Calculated properties

Task: estimate the r2SCAN-D4//ωB97X-D3(BJ) result for the gas-phase dissociative electron attachment e⁻ + Zn(CH2SiMe3)Cl → Zn(CH2SiMe3) + Cl⁻ (remark: not checked against measurements).
Answer: thermochemical threshold at 0 K 1.07 eV

Q: What does B2GP-PLYP-D3(BJ)//ωB97X-D3(BJ) give for the gas-phase dissociative electron attachment e⁻ + CrO2H(OiPr) → Cr(O)H(OiPr) + O⁻ (remark: not checked against measurements; the double hybrid and the other functionals disagree; spin-contaminated)?
A: The thermochemical threshold at 0 K is 4.76 eV.

Task: estimate the B2GP-PLYP-D3(BJ)//ωB97X-D3(BJ) result for the electron-induced dipolar dissociation of gaseous SiCl2Br2 into Br⁻ and SiCl2Br⁺ (remark: not checked against measurements).
Answer: thermochemical threshold at 0 K 8.31 eV

Task: estimate the B2GP-PLYP-D3(BJ)//ωB97X-D3(BJ) result for the gas-phase dissociative electron attachment e⁻ + ScH(OMe)2 → Sc(OMe)2 + H⁻ (remark: not checked against measurements).
Answer: thermochemical threshold at 0 K 2.48 eV

Task: estimate the PBE0-D3(BJ)//ωB97X-D3(BJ) result for the loss of I⁻ from BCl2I on gas-phase electron attachment to leave neutral BCl2 (remark: not checked against measurements).
Answer: thermochemical threshold at 0 K 0.44 eV

Q: What does PBE0-D3(BJ)//ωB97X-D3(BJ) give for the loss of Cl⁻ from SiClI2 on gas-phase electron attachment to leave neutral SiI2 (remark: not checked against measurements)?
A: The thermochemical threshold at 0 K is -0.43 eV.

Q: What does r2SCAN-D4//ωB97X-D3(BJ) give for the gas-phase electron-impact dissociative ionization e + IrCl2Br2 → IrClBr2⁺ + Cl + 2e (remark: not checked against measurements; a ground state's spin is unsure)?
A: The thermochemical threshold at 0 K is 11.39 eV.

Task: estimate the CCSD(T)//ωB97X-D3(BJ) result for the gas-phase dissociative ionization e⁻ + YOCl → YO⁺ + Cl + 2 e⁻ (remark: not checked against measurements).
Answer: thermochemical threshold at 0 K 10.74 eV

Q: What does ωB97M-V//ωB97X-D3(BJ) give for the gas-phase dissociative ionization e⁻ + AlH(NH2)2 → AlH(NH2)⁺ + NH2 + 2 e⁻ (remark: not checked against measurements)?
A: The thermochemical threshold at 0 K is 11.39 eV.

Q: What does B2GP-PLYP-D3(BJ)//ωB97X-D3(BJ) give for the electron-induced dipolar dissociation of gaseous TaO2Br into O⁻ and TaOBr⁺ (remark: not checked against measurements)?
A: The thermochemical threshold at 0 K is 13.46 eV.

Q: What does B2GP-PLYP-D3(BJ)//ωB97X-D3(BJ) give for the Zn(CF3)⁻ + H dissociation channel of electron attachment to an isolated ZnH(CF3) molecule (remark: not checked against measurements)?
A: The thermochemical threshold at 0 K is 1.52 eV.

Q: What does B2GP-PLYP-D3(BJ)//ωB97X-D3(BJ) give for the gas-phase dissociative ionization e⁻ + Hhfac → CF3C(O)CHC(CF2)OH⁺ + F + 2 e⁻ (parent molecule: hexafluoroacetylacetone (enol)) (remark: this method's mean absolute error is over its lab check's limit)?
A: The thermochemical threshold at 0 K is 13.26 eV.

Task: estimate the CCSD(T)//ωB97X-D3(BJ) result for dissociative ionization of gaseous SiH(NCO) by electron impact to give SiH + NCO⁺ + 2 e⁻ (remark: not checked against measurements).
Answer: thermochemical threshold at 0 K 16.38 eV

Q: What does B2GP-PLYP-D3(BJ)//ωB97X-D3(BJ) give for the ZrI⁻ + O dissociation channel of electron attachment to an isolated ZrOI molecule (remark: not checked against measurements; spin-contaminated)?
A: The thermochemical threshold at 0 K is 6.85 eV.

Task: estimate the r2SCAN-D4//ωB97X-D3(BJ) result for the gas-phase dissociative ionization e⁻ + AlCl3(SMe2) → AlCl2(SMe2)⁺ + Cl + 2 e⁻ (remark: not checked against measurements).
Answer: thermochemical threshold at 0 K 11.24 eV

Q: What does r2SCAN-D4//ωB97X-D3(BJ) give for the electron-induced dipolar dissociation of gaseous AlCl2(NiPr2) into Cl⁻ and AlCl(NiPr2)⁺ (remark: not checked against measurements)?
A: The thermochemical threshold at 0 K is 7.68 eV.

Task: estimate the B2GP-PLYP-D3(BJ)//ωB97X-D3(BJ) result for the gas-phase electron-impact dissociative ionization e + SeO2Br → SeOBr⁺ + O + 2e (remark: not checked against measurements).
Answer: thermochemical threshold at 0 K 11.66 eV

Task: estimate the ωB97M-V//ωB97X-D3(BJ) result for the electron-induced dipolar dissociation of gaseous (CF3)2CO into F⁻ and CF3C(O)CF2⁺ (parent molecule: hexafluoroacetone) (remark: not checked against measurements).
Answer: thermochemical threshold at 0 K 10.87 eV

Q: What does CCSD(T)//ωB97X-D3(BJ) give for the gas-phase dissociative electron attachment e⁻ + SiMe3(NCO) → SiMe2(NCO) + CH3⁻ (remark: not checked against measurements)?
A: The thermochemical threshold at 0 K is 3.93 eV.

Q: What does r2SCAN-D4//ωB97X-D3(BJ) give for the gas-phase dissociative ionization e⁻ + MoO2Cl2(SMe2) → MoO2Cl2 + Me2S⁺ + 2 e⁻ (remark: not checked against measurements)?
A: The thermochemical threshold at 0 K is 8.97 eV.

Task: estimate the B2GP-PLYP-D3(BJ)//ωB97X-D3(BJ) result for H⁻ formation from gaseous AcOH by electron-induced ion-pair dissociation, leaving a rearranged OAc⁺ fragment (parent molecule: acetic acid) (remark: not checked against measurements).
Answer: thermochemical threshold at 0 K 11.63 eV

Q: What does ωB97M-V//ωB97X-D3(BJ) give for the gas-phase dissociative electron attachment e⁻ + SeH(SiMe3) → Se(SiMe3) + H⁻ (remark: not checked against measurements)?
A: The thermochemical threshold at 0 K is 2.48 eV.

Q: What does r2SCAN-D4//ωB97X-D3(BJ) give for the gas-phase dissociative ionization e⁻ + IrCp(NMe3) → IrCp + NMe3⁺ + 2 e⁻ (remark: not checked against measurements)?
A: The thermochemical threshold at 0 K is 9.27 eV.

Q: What does r2SCAN-D4//ωB97X-D3(BJ) give for the gas-phase dissociative ionization e⁻ + Ir(Me-amd)(cod) → Ir(Me-amd) + cod⁺ + 2 e⁻ (Me-amd: N,N'-dimethylacetamidinato, cod: 1,5-cyclooctadiene) (remark: not checked against measurements)?
A: The thermochemical threshold at 0 K is 13.44 eV.

Task: estimate the r2SCAN-D4//ωB97X-D3(BJ) result for the gas-phase dissociative ionization e⁻ + guan → CH3CHNC(N(CH3)2)NCH(CH3)2⁺ + CH3 + 2 e⁻ (parent molecule: the neutral radical of the N,N'-diisopropyl-2-dimethylamidoguanidinato ligand) (remark: not checked against measurements).
Answer: thermochemical threshold at 0 K 7.90 eV

Task: estimate the ωB97M-V//ωB97X-D3(BJ) result for the gas-phase dissociative ionization e⁻ + SiH2(OMe)2 → SiH(OMe)2 + H⁺ + 2 e⁻ (remark: not checked against measurements).
Answer: thermochemical threshold at 0 K 17.51 eV

Task: estimate the CCSD(T)//ωB97X-D3(BJ) result for the loss of H⁻ from CO(OH)2 on gas-phase electron attachment to leave neutral HOCO2 (parent molecule: carbonic acid) (remark: not checked against measurements).
Answer: thermochemical threshold at 0 K 4.00 eV

Task: estimate the CCSD(T)//ωB97X-D3(BJ) result for the gas-phase dissociative electron attachment e⁻ + Mo(NMe2) → Mo + NMe2⁻ (remark: not checked against measurements).
Answer: thermochemical threshold at 0 K 1.73 eV

Task: estimate the PBE0-D3(BJ)//ωB97X-D3(BJ) result for the gas-phase ion-pair formation e⁻ + GaOF → GaF⁺ + O⁻ + e⁻ (remark: not checked against measurements).
Answer: thermochemical threshold at 0 K 11.82 eV

Q: What does PBE0-D3(BJ)//ωB97X-D3(BJ) give for the gas-phase dissociative ionization e⁻ + GaMe2(CF3) → GaMe(CF3) + CH3⁺ + 2 e⁻ (remark: not checked against measurements)?
A: The thermochemical threshold at 0 K is 13.16 eV.

Task: estimate the CCSD(T)//ωB97X-D3(BJ) result for the gas-phase dissociative ionization e⁻ + MoO2(OMe) → MoO(OMe)⁺ + O + 2 e⁻ (remark: not checked against measurements; some of this molecule's thresholds have a large triples correction).
Answer: thermochemical threshold at 0 K 14.12 eV

Task: estimate the r2SCAN-D4//ωB97X-D3(BJ) result for the gas-phase ion-pair formation e⁻ + SbCl2(SMe) → SbCl(SMe)⁺ + Cl⁻ + e⁻ (remark: not checked against measurements).
Answer: thermochemical threshold at 0 K 7.25 eV